PBEsol run on MgZn3S2Se2 (space group P3m1) finished: mean atomic volume = 21.6 Å³/atom
r2SCAN run on NaIrS2 (space group P-3m1) finished: εs = 10.5
HISS run on ditantalum silicide (space group P-3m1) finished: lowest q = 0 optical phonon frequency ν_opt (minus sign if imaginary) = 120.8 cm^-1
r2SCAN run on LaNi2SbC (space group Cmcm) finished: density = 7.633 g/cc, mean NN distance = 2.134 Å, cell length a = 4.104 Å, cell parameter along the b axis = 12.02 Å, length of lattice vector c = 6.884 Å, ⟨dNN⟩ (Sb site, 6-fold coordination) = 2.641 Å